DFT results

1. orthorhombic MgZnSSe (Pmm2), +2% uniaxial strain along [001], other dimensions held: PET-OMat-S (machine-learned potential) strain-induced change in total energy 2.208 meV atom⁻¹, uniaxial tensile stress (negative in compression) 1.490 GPa
2. spinel LiTi2O4, -1.5% biaxial strain in the (001) plane: MACE-MPA-0 (machine-learned potential) strain-induced change in total energy 2.921 meV atom⁻¹, half-trace of the in-plane stress tensor (compression negative) -2.943 GPa
3. orthorhombic WMo2 (Fmmm), -1% uniaxial strain along [001]: EAM (force field) strain-induced change in total energy 1.705 meV atom⁻¹, uniaxial tensile stress (negative in compression) -3.461 GPa
4. monoclinic Ga8P3As3Sb2 (Pm), +5.4% shear strain between [001] and [010]: DFT (r2SCAN) strain-induced change in total energy 7.782 meV atom⁻¹, shear stress τ 1.993 GPa
5. Ti5Al2C3 MAX phase, +1.5% biaxial strain in the (0001) plane: PET-MAD-S 1.6 (machine-learned potential) strain-induced change in total energy 6.225 meV atom⁻¹, half-trace of the in-plane stress tensor (compression negative) 4.990 GPa
6. Li2SrSnS4 (I-42m), +1.2% uniaxial strain along [100]: CHGNet 0.3.0 (machine-learned potential) strain-induced change in total energy 0.338 meV atom⁻¹, uniaxial tensile stress (negative in compression) 0.385 GPa
7. HfSiC2 (R3m), -1.5% biaxial strain in the (0001) plane: DFT-PBEsol (remark: doubtful) strain-induced change in total energy 6.632 meV atom⁻¹
8. tetragonal Ce2SnSiO8 (I-4m2), -1% biaxial strain in the (110) plane: DFT-PBE strain-induced change in total energy 1.554 meV atom⁻¹, half-trace of the in-plane stress tensor (compression negative) -1.753 GPa
9. InGaPSb (R3m), +3% uniaxial strain along [11-20], other dimensions held: SevenNet-l3i5 (machine-learned potential) strain-induced change in total energy 5.008 meV atom⁻¹, uniaxial tensile stress (negative in compression) 1.849 GPa
10. monoclinic In6PAs5 (Pm), +1.5% shear strain between [001] and [100]: PBE+D4 strain-induced change in total energy 0.437 meV atom⁻¹, shear stress τ 0.326 GPa
11. trigonal MgZnO2 (P3m1), +2% biaxial strain in the (0001) plane, other dimensions held: PET-OMat-S (machine-learned potential) strain-induced change in total energy 8.450 meV atom⁻¹, half-trace of the in-plane stress tensor (compression negative) 5.289 GPa
12. AuCu I, +1% biaxial strain in the (001) plane, other dimensions held: EAM (force field) strain-induced change in total energy 3.609 meV atom⁻¹, half-trace of the in-plane stress tensor (compression negative) 3.957 GPa
13. CuAu-ordered Ga2AsSb (P-4m2), +1% uniaxial strain along [001]: DFT-PBE strain-induced change in total energy 0.522 meV atom⁻¹, uniaxial tensile stress (negative in compression) 0.639 GPa
14. orthorhombic PtNi2Al3 (Fmm2), -1.2% uniaxial strain along [100]: CHGNet 0.3.0 (machine-learned potential) strain-induced change in total energy 0.690 meV atom⁻¹, uniaxial tensile stress (negative in compression) -1.567 GPa
15. cubic InN (F-43m), +1.5% uniaxial strain along [110]: GFN1-xTB (tight binding) strain-induced change in total energy 1.041 meV atom⁻¹, uniaxial tensile stress (negative in compression) 1.289 GPa
16. monoclinic Cd3SeTe2 (C2), +3% biaxial strain in the (001) plane, other dimensions held: DFT-PBEsol (remark: doubtful) strain-induced change in total energy 15.38 meV atom⁻¹
17. orthorhombic In7P6As (Imm2), -1% uniaxial strain along [001]: GFN1-xTB (tight binding) strain-induced change in total energy 0.366 meV atom⁻¹, uniaxial tensile stress (negative in compression) -0.435 GPa
18. wurtzite ZnS (P63mc), -1.5% biaxial strain in the (0001) plane: PET-OMat-S (machine-learned potential) strain-induced change in total energy 4.262 meV atom⁻¹, half-trace of the in-plane stress tensor (compression negative) -2.228 GPa
19. HfTiO4 (P21/m), +3.6% uniaxial strain along [010], other dimensions held: DFT-PBEsol strain-induced change in total energy 9.789 meV atom⁻¹, uniaxial tensile stress (negative in compression) 8.304 GPa
20. FeB-type TiSi (Pnma), -3.6% uniaxial strain along [100]: PET-OMat-S (machine-learned potential) strain-induced change in total energy 9.962 meV atom⁻¹, uniaxial tensile stress (negative in compression) -5.843 GPa
21. monoclinic MnVNP (Cc), -1.6% biaxial strain in the (001) plane: DFT (LDA) strain-induced change in total energy 4.390 meV atom⁻¹, half-trace of the in-plane stress tensor (compression negative) -4.036 GPa
22. hexagonal CsLuS2 (P63/mmc), -3% biaxial strain in the (0001) plane: PET-OMAD-S+D3(BJ) (machine-learned potential) strain-induced change in total energy 14.04 meV atom⁻¹, half-trace of the in-plane stress tensor (compression negative) -2.820 GPa
23. CdTe, -1.5% biaxial strain in the (001) plane: DFT (LDA) strain-induced change in total energy 2.144 meV atom⁻¹, half-trace of the in-plane stress tensor (compression negative) -0.687 GPa
24. tetragonal La2Mn2O3Se2 (I4/mmm), -3% uniaxial strain along [100], other dimensions held: MACE-MPA-0 (machine-learned potential) strain-induced change in total energy 9.634 meV atom⁻¹, uniaxial tensile stress (negative in compression) -5.793 GPa
25. monoclinic InScO3 (C2/m), +3% biaxial strain in the (010) plane, other dimensions held: DFT-PBE (remark: doubtful) strain-induced change in total energy 21.80 meV atom⁻¹
26. rhombohedral GeTi3O8 (R3m), +3.6% biaxial strain in the (0001) plane, other dimensions held: DFT-PBEsol strain-induced change in total energy 36.75 meV atom⁻¹, half-trace of the in-plane stress tensor (compression negative) 6.766 GPa
27. Ag2S (Cmcm), -1.5% biaxial strain in the (001) plane: DFT (r2SCAN) strain-induced change in total energy 3.070 meV atom⁻¹, half-trace of the in-plane stress tensor (compression negative) -1.630 GPa
28. orthorhombic NiGe2 (Cmce), +2% biaxial strain in the (001) plane, other dimensions held: DFT (r2SCAN) (remark: doubtful) strain-induced change in total energy 9.668 meV atom⁻¹
29. Ga3Al3As5Sb (P3m1), +1.5% biaxial strain in the (10-10) plane: SevenNet-l3i5 (machine-learned potential) strain-induced change in total energy 3.698 meV atom⁻¹, half-trace of the in-plane stress tensor (compression negative) 1.577 GPa
30. triclinic CdZnPt2F12 (P-1), -3% biaxial strain in the (001) plane: DFT-PBE strain-induced change in total energy 4.261 meV atom⁻¹, half-trace of the in-plane stress tensor (compression negative) -1.506 GPa
31. rhombohedral V2MnCoAs2 (R3m), -1.5% biaxial strain in the (11-20) plane: PBE+U strain-induced change in total energy 6.483 meV atom⁻¹, half-trace of the in-plane stress tensor (compression negative) -4.979 GPa
32. monoclinic TaW2Mo2 (C2/m), +1.6% biaxial strain in the (001) plane, other dimensions held: EAM (force field) strain-induced change in total energy 15.28 meV atom⁻¹, half-trace of the in-plane stress tensor (compression negative) 9.154 GPa